Calculated properties

Formula & Space group & System & Theory & Remark & Result \\
\hline
layered hexagonal (held flat) AlN with Zn on 25% of the cation sites and Ta on 12.5% of the cation sites & - & stress-free, one quasi-random Al30Zn12Ta6N48 cell & DFT (LDA) & not checked against measurements & E − E_wz 131.5 meV per formula unit \\
short-circuited thin-film capacitor of (001)-oriented P4mm BaTiO₃ contacted by the SrO planes of two SrRuO₃(001) electrodes & - & 25 cation layers, TiO₂-terminated, cubic perovskite SrRuO₃ strained to match the film, abrupt interfaces, single domain & r²SCAN+rVV10 & not checked against measurements; a band edge is near the Fermi level in r2SCAN+rVV10, so carriers may spill into the film & out-of-plane electric field E_film (negative if opposed to the polarization P) -1.9 MV/cm \\
reaction Ir(MeCp)(cod)* → Ir(cyclo[CCH2CH2CHCHCH2CH2CH])(MeCp)* + H* on Ir(111) precovered with 5.6 NH per nm² & - & 1.61 nm² cell, cod: 1,5-cyclooctadiene & harmonic transition-state theory on r²SCAN+rVV10//rev-vdW-DF2 & the same calculation in rev-vdW-DF2 missed its lab check on clean surfaces' barriers; the layer has a lower arrangement that the search missed; the search may have missed a lower arrangement of the layer; may be too fast, as any rise to the separated fragments isn't counted & log10 of the forward rate constant in s⁻¹ at 200 °C 4.2; log10 of the forward rate constant in s⁻¹ at 300 °C 5.8; log10 of the forward rate constant in s⁻¹ at 400 °C 6.9 \\
Mg₂Ir₅GeB₂ & P4/mbm, No. 127 & structure optimized with r2SCAN & r²SCAN + Boltzmann transport with a constant mean free path & not checked against measurements & transverse Lorentz-force magnetoresistance Δρ/ρ (mean over three axes, B × MFP = 100 T nm) 3.7 %; transverse Lorentz-force magnetoresistance Δρ/ρ (mean over three axes, B × MFP = 1000 T nm) 85 %; longitudinal orbital MR ratio [ρ(B) − ρ(0)]/ρ(0) at Bℓ = 100 T nm, three-axis mean 2.5 %; longitudinal orbital MR ratio [ρ(B) − ρ(0)]/ρ(0) at Bℓ = 1000 T nm, three-axis mean 46 % \\